formula & symmetry & case & method & remark & energy relative to the C2/c order [meV/atom] \\
\hline
NaSbTe$_{2}$ & P1 & P1 site ordering, fraction of unlike pairs = 58% & HSE & - & 13.65 \\
Pb$_{3}$SSe$_{2}$ & C2/m & chemically ordered, C2/m & WC & doubtful: it includes the strain energy of another functional's geometry & -1.322 \\
CsRbO$_{2}$ & C222$_{1}$ & C2 site ordering, fraction of unlike pairs = 75% & DFT-LDA & - & 2.160 \\